crystal	space group	method	L*	a* value	colour coordinate b*	metric chroma C*_ab
eta-Sn4Au	Ccce	DFT (r2SCAN)	90	-1	0.00	1
tetragonal Ir12Hf3Sc	P4/mmm	DFT (r2SCAN)	78	1	8	8
YNiIn5	P4/mmm	DFT (r2SCAN)	84	-2	0.00	2
tetragonal Ga6CuCa	P4/mmm	DFT (r2SCAN)	83	-1	0.00	1
monoclinic GaLa4TeSe2	P2/m	r2SCAN+rVV10	61	1	10	10
monoclinic Ga6PdMg2	C2/m	DFT (r2SCAN)	89	-1	1	1
monoclinic Ru2La2Ge	C2/c	DFT (r2SCAN)	80	0.00	1	1
monoclinic Ga2PtY8	C2/m	DFT (r2SCAN)	78	2	5	6